Calculated properties

monoclinic Zr4CN [No. 12] | r2SCAN | mass per unit volume 6.42 g/cm³ | formation energy ΔEcp relative to the most competing phases 51 meV atom⁻¹ | atomization energy per atom 6.88 eV atom⁻¹ | electronic DOS g(EF) 0.59 per eV per atom
metamunirite (NaVO3) | r2SCAN+rVV10 | mass per unit volume 3.06 g/cm³ | formation energy ΔEcp relative to the most competing phases 8 meV atom⁻¹ | atomization energy per atom 5.43 eV atom⁻¹; vs observed: density 2.877 g/cm³ (β, metamunirite, synthetic, specific gravity)
InNb6Te8 [P-6] | r2SCAN | mass per unit volume 7.57 g/cm³ | formation energy ΔEcp relative to the most competing phases 22 meV atom⁻¹ | atomization energy per atom 4.44 eV atom⁻¹ | electronic DOS g(EF) 0.34 per eV per atom
tetragonal K3Ta(O2)4 [No. 121] | r2SCAN+rVV10 | mass per unit volume 4.04 g/cm³ | formation energy ΔEcp relative to the most competing phases 129 meV atom⁻¹ | atomization energy per atom 4.45 eV atom⁻¹
hexagonal Ho6RhSb2 [No. 189] | r2SCAN+rVV10 | mass per unit volume 9.44 g/cm³ | formation energy ΔEcp relative to the most competing phases 10 meV atom⁻¹ | electronic DOS g(EF) 0.46 per eV per atom
AgCd3 [P-6m2] | r2SCAN+rVV10 | mass per unit volume 9.44 g/cm³ | formation energy ΔEcp relative to the most competing phases 24 meV atom⁻¹ | atomization energy per atom 1.82 eV atom⁻¹ | electronic DOS g(EF) 0.27 per eV per atom
α-Dy2S3 | r2SCAN | mass per unit volume 6.52 g/cm³ | formation energy ΔEcp relative to the most competing phases 13 meV atom⁻¹; vs observed: density 6.5 g/cm³ (type A)
monoclinic Sc5Sb2 [No. 15] | r2SCAN+rVV10 | mass per unit volume 4.65 g/cm³ | formation energy ΔEcp relative to the most competing phases 125 meV atom⁻¹ | atomization energy per atom 4.47 eV atom⁻¹ | electronic DOS g(EF) 0.65 per eV per atom